Relaxed structures from a DFT study of Au on Ga's site at the Ga core of the Frank partial of vacancy type in GaAs (F-43m)

They can include metastable forms and reference structures, such as a clean host or a free molecule. Learned potentials proposed many of the starting structures, and made any amorphous part.

The defect in the dipole's cell (As308AuGa307, charge -1, net moment 1 μB), relaxed in r2SCAN:
616
Lattice="21.3215 -21.2769 -1.8854 20.0624 21.2769 1.9412 0 0 16.0337" pbc="T T T"
Ga 26.289 -11.034 0.03
As 26.293 -8.58 0.036
Ga 28.543 -7.61 0.008
As 33.059 -7.435 0.049
Ga 7.863 -6.64 0.043
As 28.527 -5.209 0.02
Ga 23.996 -4.538 0.039
As 7.913 -4.169 0.032
Ga 30.558 -3.847 0.032
Ga 10.275 -3.615 -0.03
Ga 3.354 -2.956 0.03
As 24.042 -2.109 0.02
Ga 26.318 -1.282 0.02
As 3.5 -0.47 0.042
As 37.724 -0.356 0.044
As 19.109 -18.34 0.088
Ga 21.493 -17.577 0.092
As 21.584 -15.114 0.072
Ga 23.941 -14.334 0.061
Ga 16.947 -14.096 0.076
As 23.97 -11.872 0.052
As 17 -11.632 0.07
Ga 19.345 -10.946 0.066
Ga 12.427 -10.401 0.075
As 19.374 -8.498 0.064
As 12.441 -7.946 0.089
Ga 21.695 -7.754 0.054
Ga 14.809 -7.388 0.06
Ga 35.27 -6.256 0.056
As 21.698 -5.312 0.054
As 14.84 -4.957 0.063
Ga 17.186 -4.327 0.07
As 35.281 -3.733 0.055
Ga 37.639 -2.852 0.056
As 17.23 -1.908 0.096
Ga 19.542 -1.172 0.079
Ga 12.699 -0.592 0.099
Ga 29.514 -1.693 0.172
Ga 14.958 2.116 0.22
As 12.602 1.739 0.873
Ga 9.474 7.576 1.792
As 7.361 6.188 1.941
As 14.095 7.656 1.923
As 9.533 10.034 1.884
Ga 11.681 11.351 1.922
Ga 27.46 -14.283 2.037
As 27.474 -11.782 2.043
Ga 29.686 -10.61 2.022
As 29.757 -8.147 2.039
Ga 25.146 -7.766 2.042
As 25.141 -5.321 2.038
Ga 27.396 -4.383 2.003
As 4.505 -3.835 2.032
Ga 6.893 -3.164 2.034
Ga 34.047 -2.929 2.049
As 27.662 -1.971 1.952
As 7.173 -0.65 2.024
As 34.097 -0.303 2.031
Ga 4.815 0.32 2.021
Ga 38.959 0.456 2.048
Ga 31.916 1.003 2.001
As 23 1.174 2.047
Ga 25.32 1.936 2.024
As 4.97 2.821 2.011
As 32.169 3.491 2.005
Ga 7.376 3.612 2.019
Ga 34.548 4.04 2.016
As 25.31 4.348 2.02
As 18.541 4.523 2.047
Ga 27.656 4.919 2.015
Ga 20.832 5.299 2.029
As 34.655 6.526 2.009
As 27.726 7.355 2
As 20.848 7.74 1.995
Ga 30.102 7.868 2
Ga 23.164 8.474 1.997
Ga 16.34 8.584 1.964
As 30.121 10.325 1.995
As 23.189 10.92 1.982
As 16.309 11.026 1.951
Ga 25.528 11.6 1.987
Ga 18.614 11.865 1.965
As 25.562 14.05 1.977
As 18.638 14.321 1.955
Ga 20.977 15.103 1.966
As 21.046 17.564 1.958
As 22.681 -18.405 2.102
Ga 17.94 -17.487 2.091
As 25.119 -15.144 2.068
As 18.066 -15.007 2.08
Ga 20.425 -14.274 2.078
As 20.479 -11.812 2.069
As 13.547 -11.327 2.069
Ga 22.814 -11.043 2.059
Ga 15.899 -10.71 2.073
As 22.837 -8.588 2.055
As 15.92 -8.26 2.075
As 8.956 -7.566 2.055
Ga 18.267 -7.618 2.069
Ga 11.305 -6.962 2.064
Ga 31.876 -6.745 2.059
As 18.29 -5.183 2.074
As 11.32 -4.478 2.071
Ga 20.604 -4.451 2.062
As 31.858 -4.224 2.071
Ga 13.729 -4.112 2.069
As 20.678 -2.016 2.068
As 13.701 -1.717 2.08
Ga 22.988 -1.257 2.052
Ga 16.078 -1.074 2.09
As 16.258 1.317 2.097
Ga 18.527 2.092 2.068
Ga 13.997 5.262 2.127
As 11.572 4.747 2.538
As 12.746 1.501 3.389
As 10.851 6.885 3.666
Ga 12.9 8.278 3.905
As 12.896 10.709 3.922
As 15.15 14.251 3.945
As 17.507 17.599 3.948
As 19.976 20.877 3.947
Ga 26.276 -11.029 4.048
As 12.445 -7.933 4.046
Ga 28.511 -7.538 4.027
As 33.082 -7.477 4.033
As 28.498 -5.132 4.036
Ga 24.016 -4.53 4.045
As 35.286 -3.73 4.046
Ga 3.354 -2.959 4.029
As 24.136 -2.098 4.042
Ga 26.435 -1.234 3.993
As 3.505 -0.474 4
Ga 1.167 0.398 3.995
Ga 35.375 0.517 4.037
As 30.684 0.551 4.039
As 26.437 1.148 4.037
Ga 15.043 2.114 4.031
As 8.554 2.617 4.047
As 35.624 3.056 4.028
Ga 3.749 3.655 3.996
As 28.753 4.108 4.033
As 21.922 4.447 4.039
Ga 31.137 4.495 4.022
Ga 24.233 5.179 4.041
Ga 17.435 5.347 4.048
As 31.213 6.952 4.009
Ga 33.578 7.49 4.015
As 24.276 7.613 4.001
As 17.441 7.78 3.989
Ga 26.615 8.268 3.985
Ga 19.739 8.584 3.999
As 26.642 10.705 3.985
As 19.75 11.033 3.976
Ga 29.014 11.25 3.998
Ga 15.133 11.774 3.954
Ga 22.077 11.794 3.983
As 22.12 14.252 3.973
Ga 24.473 14.968 3.983
Ga 17.467 15.13 3.957
Ga 19.874 18.4 3.957
As 19.11 -18.341 4.1
Ga 21.495 -17.581 4.106
As 21.582 -15.117 4.086
Ga 23.938 -14.338 4.076
Ga 16.957 -14.088 4.081
As 23.962 -11.874 4.066
As 17.007 -11.626 4.075
Ga 19.352 -10.94 4.073
Ga 12.434 -10.388 4.059
As 26.284 -8.571 4.051
As 19.382 -8.491 4.071
Ga 21.705 -7.748 4.061
Ga 14.81 -7.366 4.086
Ga 7.856 -6.636 4.059
Ga 35.276 -6.259 4.059
As 21.713 -5.303 4.063
As 14.835 -4.929 4.096
Ga 17.187 -4.322 4.081
As 7.898 -4.162 4.064
Ga 30.563 -3.792 4.105
Ga 37.641 -2.848 4.062
As 17.245 -1.903 4.073
Ga 19.562 -1.168 4.066
Ga 12.704 -0.784 4.137
As 37.724 -0.351 4.051
Ga 8.246 0.115 4.149
As 19.57 1.263 4.096
Ga 21.875 2.01 4.051
As 15.172 4.507 4.089
Ga 10.265 -3.64 4.177
Ga 11.029 3.094 4.252
Au 29.631 -1.564 4.674
As 10.349 -1.22 4.817
Ga 28.685 1.79 4.763
Ga 9.559 7.334 5.79
As 9.597 9.881 5.837
As 7.349 6.151 5.904
As 13.995 7.527 5.941
Ga 11.69 11.308 5.92
As 27.488 -11.799 6.039
Ga 29.712 -10.653 5.959
As 29.763 -8.177 6.005
Ga 31.906 -6.822 6.037
As 4.469 -3.85 6.042
As 34.149 -0.321 6.049
Ga 4.666 0.341 6.031
Ga 32.016 1.003 6.018
Ga 25.255 1.891 6.035
As 4.952 2.824 6
As 32.193 3.505 6.033
Ga 7.376 3.604 6.019
Ga 34.562 4.06 6.033
As 25.353 4.327 6.027
Ga 27.683 5.045 6.016
Ga 20.816 5.287 6.042
As 34.667 6.54 6.024
As 27.714 7.447 6.008
As 20.861 7.731 5.999
Ga 30.107 7.886 6.012
Ga 16.252 8.517 5.982
Ga 23.174 8.474 6.002
As 30.13 10.34 6.006
As 23.19 10.918 5.989
As 16.284 10.98 5.964
Ga 25.533 11.581 5.995
Ga 18.593 11.843 5.976
As 25.561 14.036 5.99
As 18.628 14.306 5.964
Ga 20.97 15.095 5.972
As 21.045 17.559 5.962
As 22.693 -18.404 6.115
Ga 17.938 -17.489 6.103
As 25.137 -15.145 6.077
As 18.06 -15.008 6.09
Ga 20.418 -14.277 6.088
Ga 27.494 -14.304 6.05
As 20.472 -11.816 6.079
As 13.537 -11.308 6.078
Ga 22.804 -11.049 6.07
Ga 15.897 -10.723 6.08
As 22.824 -8.597 6.069
As 15.923 -8.279 6.078
Ga 25.129 -7.784 6.057
As 8.97 -7.572 6.061
Ga 18.268 -7.622 6.078
Ga 11.354 -7.09 6.078
As 25.102 -5.346 6.064
As 18.291 -5.188 6.08
As 11.407 -4.661 6.085
Ga 20.607 -4.455 6.07
Ga 27.358 -4.466 6.068
As 31.936 -4.329 6.057
Ga 13.742 -4.008 6.103
Ga 6.834 -3.165 6.064
Ga 34.079 -2.956 6.057
As 20.678 -2.022 6.071
As 27.494 -2.049 6.105
As 13.851 -1.563 6.144
Ga 23.004 -1.268 6.058
Ga 16.201 -1.031 6.09
As 6.923 -0.634 6.085
Ga 38.968 0.454 6.058
As 22.965 1.162 6.05
As 16.059 1.372 6.136
Ga 18.395 2.108 6.082
As 18.512 4.535 6.071
Ga 13.9 5.079 6.075
As 12.109 3.436 6.386
Ga 28.641 1.811 7.24
As 10.379 -1.185 7.343
Ga 29.745 -1.696 7.389
As 10.706 6.866 7.845
Ga 12.832 8.206 7.938
As 12.873 10.667 7.938
Ga 28.546 -7.595 8.038
As 7.913 -4.169 8.049
Ga 30.567 -3.857 8.038
Ga 10.275 -3.615 7.986
Ga 3.354 -2.955 8.047
Ga 8.333 0.211 7.964
Ga 1.165 0.4 8.036
As 30.587 0.502 7.961
As 26.426 1.151 8.039
As 8.586 2.825 8.046
As 35.625 3.048 8.036
Ga 3.769 3.656 8.006
As 28.748 4.108 8.003
As 21.929 4.444 8.04
Ga 31.131 4.501 8.025
Ga 24.236 5.179 8.013
As 31.21 6.956 8.022
Ga 33.572 7.502 8.025
As 24.273 7.613 8.012
As 17.449 7.779 7.983
Ga 26.614 8.264 8.029
Ga 19.744 8.581 7.992
As 26.638 10.7 8.01
As 19.75 11.03 7.981
Ga 29.009 11.248 8.009
Ga 15.11 11.758 7.959
Ga 22.075 11.79 7.989
As 15.143 14.244 7.953
As 22.111 14.245 7.98
Ga 24.46 14.957 7.987
Ga 17.463 15.129 7.964
As 17.508 17.601 7.956
Ga 19.879 18.403 7.965
As 20.002 20.881 7.956
As 19.11 -18.342 8.108
Ga 21.494 -17.578 8.111
As 21.584 -15.115 8.09
Ga 23.941 -14.334 8.079
Ga 16.94 -14.104 8.093
As 23.97 -11.872 8.07
As 16.996 -11.637 8.088
Ga 26.291 -11.032 8.051
Ga 19.342 -10.948 8.084
Ga 12.426 -10.401 8.095
As 26.295 -8.575 8.056
As 19.374 -8.498 8.083
As 12.442 -7.946 8.107
Ga 21.697 -7.752 8.076
As 33.075 -7.462 8.061
Ga 14.81 -7.387 8.077
Ga 7.862 -6.639 8.06
Ga 35.276 -6.26 8.069
As 21.703 -5.307 8.079
As 28.515 -5.187 8.067
As 14.843 -4.955 8.079
Ga 24.004 -4.533 8.079
Ga 17.19 -4.325 8.086
As 35.291 -3.734 8.071
Ga 37.645 -2.851 8.075
As 24.1 -2.1 8.09
As 17.243 -1.907 8.105
Ga 19.561 -1.174 8.082
Ga 12.698 -0.591 8.112
As 3.5 -0.47 8.06
As 37.727 -0.354 8.067
Ga 35.377 0.511 8.054
As 19.576 1.258 8.053
Ga 21.88 2.008 8.055
As 15.113 4.523 8.118
Ga 17.391 5.349 8.08
Ga 26.381 -1.23 8.16
Ga 14.956 2.119 8.234
Ga 10.732 4.36 8.162
As 12.6 1.74 8.888
Ga 9.473 7.575 9.804
As 14.094 7.657 9.943
As 9.532 10.032 9.893
Ga 11.688 11.331 9.939
Ga 29.69 -10.619 10.035
As 4.505 -3.835 10.049
As 7.174 -0.65 10.041
As 34.079 -0.311 10.05
Ga 4.816 0.32 10.038
Ga 31.866 0.951 10.023
As 4.97 2.821 10.028
As 32.15 3.451 10.027
Ga 7.377 3.612 10.036
Ga 34.532 4.021 10.035
As 25.305 4.352 10.041
Ga 27.653 4.911 10.027
Ga 20.831 5.299 10.041
As 7.361 6.188 9.957
As 34.646 6.513 10.028
As 27.726 7.35 10.018
As 20.848 7.74 10.009
Ga 30.1 7.868 10.027
Ga 23.163 8.475 10.011
Ga 16.34 8.584 9.981
As 30.121 10.325 10.017
As 23.188 10.92 9.998
As 16.309 11.026 9.967
Ga 25.528 11.6 10.004
Ga 18.614 11.865 9.981
As 25.561 14.05 9.994
As 18.638 14.321 9.972
Ga 20.977 15.103 9.983
As 21.046 17.564 9.975
As 22.683 -18.406 10.119
Ga 17.934 -17.493 10.109
As 25.12 -15.145 10.086
As 18.06 -15.013 10.097
Ga 20.42 -14.278 10.095
Ga 27.461 -14.285 10.054
As 20.476 -11.815 10.086
As 27.475 -11.785 10.061
As 13.54 -11.341 10.087
Ga 22.812 -11.044 10.076
Ga 15.892 -10.719 10.091
As 22.837 -8.589 10.076
As 15.915 -8.268 10.093
As 29.766 -8.159 10.056
Ga 25.147 -7.767 10.064
As 8.955 -7.565 10.072
Ga 18.262 -7.623 10.087
Ga 11.304 -6.962 10.081
Ga 31.887 -6.759 10.056
As 25.143 -5.321 10.075
As 18.285 -5.187 10.092
As 11.32 -4.478 10.087
Ga 20.599 -4.455 10.084
Ga 27.399 -4.382 10.081
As 31.872 -4.246 10.057
Ga 13.728 -4.112 10.084
Ga 6.893 -3.164 10.051
Ga 34.054 -2.935 10.062
As 20.663 -2.018 10.086
As 27.675 -1.969 10.144
As 13.699 -1.717 10.091
Ga 22.967 -1.255 10.081
Ga 16.076 -1.073 10.095
Ga 38.959 0.454 10.069
As 22.997 1.175 10.063
As 16.257 1.318 10.109
Ga 25.317 1.941 10.055
Ga 18.527 2.092 10.077
As 18.54 4.523 10.06
Ga 13.997 5.263 10.145
As 11.572 4.748 10.555
As 12.746 1.501 11.405
As 10.85 6.886 11.681
Ga 12.9 8.278 11.927
As 12.896 10.709 11.948
Ga 3.355 -2.959 12.046
Ga 29.501 -1.698 11.979
As 3.506 -0.475 12.017
Ga 1.169 0.397 12.012
As 30.529 0.484 12.039
Ga 15.044 2.113 12.046
As 35.616 3.043 12.045
Ga 3.75 3.655 12.014
Ga 31.117 4.455 12.046
As 31.205 6.922 12.029
Ga 33.566 7.473 12.034
As 24.272 7.618 12.017
As 17.441 7.779 12.005
Ga 26.613 8.267 12.001
Ga 19.738 8.583 12.015
As 26.641 10.704 12.002
As 19.749 11.033 11.993
Ga 29.013 11.252 12.017
Ga 15.134 11.772 11.971
Ga 22.076 11.794 12
As 15.15 14.249 11.962
As 22.12 14.252 11.989
Ga 24.473 14.968 11.999
Ga 17.468 15.128 11.975
As 17.509 17.597 11.967
Ga 19.875 18.399 11.976
As 19.976 20.877 11.967
As 19.109 -18.344 12.116
Ga 21.494 -17.582 12.123
As 21.581 -15.119 12.102
Ga 23.937 -14.339 12.093
Ga 16.938 -14.11 12.098
As 23.961 -11.876 12.083
As 16.995 -11.644 12.092
Ga 19.341 -10.952 12.091
Ga 26.276 -11.036 12.066
Ga 12.43 -10.394 12.075
As 26.283 -8.579 12.07
As 19.373 -8.503 12.089
As 12.441 -7.938 12.062
Ga 21.696 -7.758 12.082
Ga 28.519 -7.582 12.054
As 33.071 -7.456 12.058
Ga 14.805 -7.371 12.102
Ga 7.855 -6.634 12.076
Ga 35.275 -6.261 12.075
As 21.699 -5.316 12.085
As 28.513 -5.191 12.071
As 14.829 -4.934 12.112
Ga 23.999 -4.542 12.079
Ga 17.179 -4.325 12.096
As 7.898 -4.161 12.08
Ga 30.553 -3.847 12.077
As 35.282 -3.737 12.065
Ga 37.639 -2.851 12.079
As 24.044 -2.113 12.097
As 17.223 -1.906 12.084
Ga 26.324 -1.293 12.085
Ga 19.531 -1.166 12.073
As 37.715 -0.354 12.069
Ga 35.359 0.509 12.051
As 26.382 1.105 12.071
As 19.56 1.265 12.108
Ga 21.864 2.016 12.064
As 8.556 2.616 12.064
As 28.729 4.094 12.055
As 15.172 4.507 12.107
As 21.916 4.451 12.053
Ga 24.225 5.187 12.058
Ga 17.436 5.346 12.064
Ga 10.265 -3.639 12.194
Ga 12.705 -0.784 12.153
Ga 8.247 0.115 12.166
Ga 11.03 3.095 12.269
As 10.35 -1.22 12.834
Ga 28.598 1.798 12.811
Ga 9.56 7.332 13.806
As 7.35 6.149 13.92
As 9.602 9.878 13.851
Ga 11.685 11.323 13.943
Ga 29.721 -10.666 13.978
As 29.781 -8.193 14.026
Ga 4.667 0.341 14.048
Ga 31.919 0.845 14.047
As 4.954 2.823 14.017
As 32.149 3.395 14.04
Ga 7.377 3.603 14.036
Ga 34.519 4.013 14.047
As 25.338 4.331 14.044
Ga 27.669 5.045 14.037
As 34.644 6.504 14.04
As 27.709 7.446 14.025
As 13.995 7.526 13.962
As 20.86 7.732 14.016
Ga 30.103 7.877 14.025
Ga 16.252 8.516 14
Ga 23.172 8.477 14.02
As 30.127 10.333 14.021
As 23.189 10.92 14.006
As 16.283 10.979 13.982
Ga 25.533 11.582 14.011
Ga 18.593 11.842 13.994
As 25.561 14.037 14.006
As 18.628 14.305 13.982
Ga 20.97 15.094 13.99
As 21.045 17.557 13.98
As 22.693 -18.405 14.13
Ga 17.935 -17.489 14.115
As 25.138 -15.146 14.094
As 18.059 -15.009 14.105
Ga 20.418 -14.275 14.103
Ga 27.495 -14.307 14.067
As 20.476 -11.812 14.095
As 27.491 -11.803 14.057
As 13.531 -11.317 14.093
Ga 22.811 -11.039 14.086
Ga 15.891 -10.731 14.096
As 22.839 -8.583 14.085
As 15.916 -8.286 14.094
Ga 25.149 -7.753 14.073
As 8.969 -7.573 14.076
Ga 18.259 -7.629 14.094
Ga 11.353 -7.091 14.093
Ga 31.894 -6.77 14.061
As 25.154 -5.306 14.077
As 18.277 -5.196 14.097
As 11.405 -4.662 14.101
Ga 20.59 -4.462 14.086
Ga 27.417 -4.362 14.069
As 31.894 -4.264 14.07
Ga 13.74 -4.009 14.119
As 4.47 -3.85 14.059
Ga 6.835 -3.165 14.082
Ga 34.074 -2.953 14.073
As 20.61 -2.027 14.088
As 27.738 -1.94 14.071
Ga 22.91 -1.262 14.075
Ga 16.196 -1.032 14.109
As 6.924 -0.634 14.102
As 34.13 -0.341 14.063
Ga 38.967 0.451 14.072
As 22.935 1.167 14.069
Ga 25.223 1.899 14.055
Ga 18.392 2.108 14.099
As 18.511 4.535 14.089
Ga 13.901 5.078 14.095
Ga 20.814 5.289 14.061
As 13.848 -1.565 14.162
As 16.057 1.371 14.153
As 12.109 3.436 14.404
Ga 28.605 1.801 15.289
As 10.379 -1.184 15.361
As 10.705 6.869 15.864
Ga 8.333 0.211 15.981
As 26.387 1.114 16.039
As 35.621 3.043 16.05
Ga 3.769 3.655 16.022
As 28.733 4.104 16.022
Ga 31.121 4.475 16.023
Ga 24.233 5.183 16.033
As 31.205 6.936 16.028
Ga 33.565 7.492 16.037
As 24.271 7.616 16.03
As 17.45 7.779 16.001
Ga 12.829 8.212 15.957
Ga 26.611 8.267 16.046
Ga 19.745 8.581 16.01
As 12.869 10.676 15.958
As 26.637 10.702 16.026
As 19.751 11.029 15.999
Ga 29.008 11.247 16.023
Ga 15.109 11.76 15.977
Ga 22.075 11.789 16.008
As 15.14 14.245 15.972
As 22.111 14.245 15.998
Ga 24.46 14.957 16.004
Ga 17.461 15.127 15.982
As 17.505 17.599 15.973
Ga 19.878 18.402 15.982
As 20.001 20.88 15.971
Ga 1.165 0.399 16.051
As 30.539 0.49 16.059
Ga 35.374 0.509 16.07
As 19.568 1.259 16.075
Ga 21.87 2.012 16.079
As 8.587 2.825 16.064
As 21.925 4.448 16.06
As 15.115 4.52 16.137
Ga 17.392 5.348 16.099
Ga 10.732 4.362 16.179
